formula; case; functional; remark; Ga 2p3/2 binding energy shift relative to the substrate peak [eV]; Ga 2p3/2 BE shift from the substrate line (initial-state part only) [eV]; screening component of the substrate-referenced gallium 2p3/2 binding-energy shift [eV]
pristine surface of amorphous InGaZnO₄; "surface Ga atom (bonded to 4 O, and to F of the adsorbate; 2.2 Å below the adsorbate-free surface's top heavy atom) beside intact adsorbed SiF4, surface coverage 0.86 nm⁻²"; r2SCAN ΔSCF on r2SCAN+rVV10 geometries; "its lab check passed, but had no case like this; one small patch, and a learned potential made the glass"; 0.81; 0.41; 0.40